[DFT-r2SCAN] SrPdGa4 intermetallic (Cmcm): reflectance at 450 nm = 67 %, reflectance at 550 nm = 71 %, reflectance at 633 nm = 72 %, reflectance at 650 nm = 72 %